(11-20) Ge2PbSi surface (No. 160), d_slab = 8.5 Å | RPBE (remark: doubtful: it includes the strain energy of another functional's geometry) | E_surf 0.5 J/m2
FeB-type zirconium monogermanide | LDA (remark: doubtful) | average DOS within approximately ±0.2 eV of the Fermi level 0.234 states/eV per atom
GeSi3 (No. 11), neutral Ge vacancy (next to 3 Ge and 1 Si), 32-site supercell | PBEsol | computed HOMO-LUMO gap 0.000 eV
(0001) GeSn surface (No. 166), H-terminated 21.5 Å slab | LDA | work function Φ 4.6 eV
(11-20) CdSSeZn surface (No. 160), d_slab = 8.1 Å | PBEsol | mean distance to the closest neighbouring atom 2.360 Å | slab thickness d between the centres of the outermost atoms 6.533 Å | minimum distance between any two atoms 2.251 Å
CsCl-type MgSc, neutral Mg vacancy, magnesium-rich, 32 atoms/cell | PET-MAD-S 1.6 (machine-learned potential) | formation energy 1.6 eV
F10NaSb3 (No. 173), neutral F vacancy (site 2 of 4), 28-site supercell | PBE (remark: doubtful) | maximum spin magnetic moment on a single atom 0.099 μB
Ti2Pd3Si2 (R3m), Ge substituting for Si (11-fold site), 25% Ge | PBEsol | average DOS within approximately ±0.4 eV of the Fermi level 0.460 states/eV per atom
La4Pb3 (No. 220), Ga-on-Pb substitution, sublattice concentration 1/12 | r2SCAN | average DOS within approximately ±0.4 eV of the Fermi level 0.566 states/eV per atom
(110) ClIRb2 surface (No. 123), d_slab = 8.8 Å | PBEsol | ionization potential (IP) 5.2 eV
InO4ScZn (No. 160) | PBE | Debye temperature (elastic) 446.0 K
lutetium nickel borocarbide (LuNi2B2C) (No. 139) | MACE-MPA-0 (machine-learned potential) | cell volume per atom 11 Å^3/atom
3R-MoSe2 (R3m), sheet, 2 layers | PBE+D3(BJ) | mean distance to the closest neighbouring atom 2.529 Å | height difference Δz between the highest and lowest atoms 9.712 Å | average spacing between adjacent layers 6.360 Å
VN (P63/mmc), (10-10) surface, 7.1 Å film | PBE | average DOS within approximately ±0.2 eV of the Fermi level 0.674 states/eV per atom
Ge2Si4W3 (No. 12) | RPBE | computed electronic band gap 0.0 eV
(100) double perovskite strontium magnesium tungstate surface (No. 87), d_slab = 5.5 Å | PBEsol | ionization potential (IP) 4.9 eV
MgCd2SeTe2 (P3m1), (11-20) surface, 9.1 Å film | LDA | electron affinity (EA) 4.2 eV
N2TiZr (No. 166), neutral antisite Zr on the Ti sublattice, 28-site supercell | PBEsol | average DOS within approximately ±0.4 eV of the Fermi level 0.378 states/eV per atom
(010) AlGaN3Sc surface (No. 44), d_slab = 8.7 Å | RPBE | electron affinity (EA) 2.3 eV
rutile GeO2 (P42/mnm), Sb substituting for Ge, under -2% of biaxial strain in the (001) plane, 1 in 8 | PBE (remark: doubtful) | substitution energy 2.5 eV
yttrium tantalate (YTaO4) (No. 4), neutral Y interstitial, 24-atom supercell, elemental reference states | RPBE (remark: doubtful: it includes the strain energy of another functional's geometry) | formation energy 4.4 eV
wurtzite SiGe (P63mc) | Tersoff (force field) | mixing enthalpy (reference states: Si and Ge, both in space group P63/mmc) 8.959 meV/atom
Al4CoNiPt2 (No. 38), Fe-on-Ni substitution, biaxially strained by +1.5% in the ordered crystal's own (001) plane, 1 out of 4 | PBEsol | lattice constant a 4.331 Å | unit-cell parameter b 5.698 Å | unit-cell parameter c 8.537 Å | mean dopant-site bond length (CN = 14) 2.728 Å | lattice volume change on a per-atom basis -0.196 %
GaLiO4Si (No. 12), neutral Li vacancy, 28-site supercell | r2SCAN | cell spin magnetic moment 0.999 μB | maximum spin magnetic moment on a single atom 0.163 μB
LiSbF2Br2 (Pmn21), (100) surface, 3.9 Å film | LDA | ionization potential (IP) 7.0 eV
C5Ta4Zr (No. 166) | vdW-DF-C09 | average DOS within approximately ±0.4 eV of the Fermi level 0.289 states/eV per atom
SnSi3O8 (C2), In substituting for Si (site 1 of 2), 1 in 6 | PBE+D3(BJ) | cell spin magnetic moment 1 μB | maximum spin magnetic moment on a single atom 0.096 μB
Au2Pb (No. 141), neutral Pb vacancy, -0.8% biaxial strain in the (001) plane, 24-atom supercell | LDA (VWN) | computed HOMO-LUMO gap 0.000 eV
LuO8Ta2Y (No. 3), neutral Ta vacancy (site 2 of 2), 24-site supercell | PBE | cell spin magnetic moment 1 μB | maximum spin magnetic moment on a single atom 0.207 μB
(010) O4SiSn surface (No. 65), d_slab = 6.4 Å | PBEsol | computed electronic band gap 1.6 eV
IrRu (No. 166), Pt-on-Ru substitution, sublattice concentration 1/16 | SevenNet-l3i5 (machine-learned potential) | substitution energy -0.2 eV
Li3Al2GaO6 (C2/m), (010) surface, 8.5 Å film | HSE06@PBE | ionization potential (IP) 7.3 eV